According to r²SCAN, LiAu2Tl (Pmma, #51) has a mass density of 11.45 g/cc, a decomposition energy ΔE_d (compound minus competing phases) of 94 meV/atom, a cohesion energy of 2.85 eV per atom and a density of states at the Fermi level of 0.30 per eV per atom.
According to r²SCAN, Ti2Co2SnSe (P-4m2, #115) has a mass density of 7.25 g/cc, a decomposition energy ΔE_d (compound minus competing phases) of 114 meV/atom and a cohesion energy of 4.66 eV per atom.
According to r²SCAN, MoON (Pmn21, #31) has a mass density of 6.15 g/cc, a decomposition energy ΔE_d (compound minus competing phases) of 189 meV/atom, a cohesion energy of 5.51 eV per atom and a density of states at the Fermi level of 0.37 per eV per atom.
At the r²SCAN level, Ba2LaAgHf4O12 (Pm, #6) shows a mass density of 8.47 g/cc, a decomposition energy ΔE_d (compound minus competing phases) of 56 meV/atom and a cohesion energy of 6.93 eV per atom.